First-principles data

According to WC, ordered In₀.₅Ga₀.₅Se (P4/mmm) has a density of states within about 0.2 eV of the Fermi level of 0.409 states/eV per atom and a mean Fermi velocity of 7.788 10⁵ m/s.

At the MACE-MPA-0 (machine-learned potential) level, CrVO₃ (R32) shows a volume of 10.5 Å³/atom.